DFT results

Within HISS, the point defect V_Te⁰ in ordered CaTe0.75Se0.25 [Pm-3m, cubic] (32-atom cell) is found to have a computed largest gap near EF of 1.897 eV and a computed energy gap between occupied and unoccupied states of 0.970 eV.

Within hybrid DFT (HSE06), a (11-20) slab of NiSnBi [R-3m, rhombohedral] (4.2 Å film) (remark: doubtful) is found to have a computed VBM–CBM gap of 0.22 eV.